Simulation summary

## FeCoB2 in Amm2, +2% biaxial strain in the (100) plane
optB86b-vdW results
density of states within about 0.2 eV of the Fermi energy: 0.644 states/eV per atom
average band velocity magnitude at EF: 2.111 10⁵ m/s
spin polarization near the Fermi level: -29.90 %
max. atomic spin moment ms: 0.971 Bohr magnetons

## TaMoS₄ in P-6m2
r²SCAN+D3(BJ) results
ΔEf: -1.14 eV/atom

## MgZnTe2 in Pm
DFT (r2SCAN) results
hole eff. mass (directional harmonic avg.): 0.399 m₀

## Y₄SnBiS₂ in P2/m
hybrid DFT (HSE06) results
calculated band gap Eg: 0.00 eV

## YO₂ in I4₁/amd
RPA@r²SCAN results
ΔEf: -2.68 eV/atom

## FeCo₆Ge in P-6m2
hybrid DFT (HSE06) results
remark: doubtful: the run may have ended in a false, metastable or unconverged electronic or spin state
magnetization M: 1.66 μB per atom

## Ti₃MoPd₂ in P-3m1
DFT (r2SCAN) results
V/N: 15.5 A^3/atom

## IrNi₅ in Cmmm
BLYP results
calculated band gap Eg: 0.00 eV

## Sc₄In₃N₇ in I4/mmm, -0.5% (001) biaxial strain
DFT-PBEsol results
V/N: 11.7 A^3/atom

## MgBePbSiAs4 in C2
hybrid DFT (HSE06) results
ΔEf: -0.22 eV/atom

## Ta₂SnS₄Se₂ in P3m1, -1.2% (0001) biaxial strain
vdW-DF-cx results
calculated band gap Eg: 0.00 eV

## ZnGa4As4S in R3m
PET-OMAD-S (machine-learned potential) results
V/N: 22.1 A^3/atom

## YNi₄GaAl₂ in R-3m
optB88-vdW results
density of states within about 0.2 eV of the Fermi energy: 0.427 states/eV per atom

## Nb5Se4 in I4/m
DFT (r2SCAN) results
compression modulus: 121 GPa

## BiTaO4 in P2/c, on the lattice of InTaO4
DFT (r2SCAN) results
electron effective mass: 0.89 m₀

## TaMoRuNi5 in Pmm2
DFT (LDA) results
remark: doubtful: it includes the strain energy of another functional's geometry
ΔEf: -0.16 eV/atom